transition-state theory on r²SCAN+rVV10 (no better than guessing on published processes) predicts that the initial uptake of MoCl5 after the inhibitor 3-hexyne (100 Pa; a layer with a one-molecule gap in each cell wherever it stays) on bare TiN(100) versus amorphous SiO2 with 4.1 OH per nm² (precursor at 10 Pa) (remark: this method missed its lab check on sticking probabilities; first steps on ideal surfaces, not a film's selectivity; one patch of a glass that a learned potential made; the slab has a lower form; this approach missed its lab check on selectivity; uptake on SiO2 may be too low; uptake on TiN(100) is rough) has a log10 of the uptake rate on TiN(100) over that on SiO2 (250 °C) of 1.0, a log10 of the uptake rate on TiN(100) over that on SiO2 (400 °C) of 1.8 and a log10 of the uptake rate on TiN(100) over that on SiO2 (550 °C) of 2.2.